With r2SCAN+rVV10, we obtain for one Xe atom in amorphous SiOCN with 11 at.% H (Si₄₀O₄₀N₁₈C₁₀H₁₄ model) (one cell's bottleneck, 9 Si/2 C/4 N/3 O ring, center 1.67 Å from nearest pristine-glass atom, min. contact 2.48 Å (Xe–H)) (remark: the glass is a bond-switching model) a jump distance of 8.6 angstrom, a max. net displacement of a matrix atom in the diffusion jump of 0.5 angstrom, a hopping barrier for that one jump from its shallower minimum, using coarser settings of 2.12 eV and an energy barrier for that single jump from its lower-energy side at coarser settings of 3.02 eV.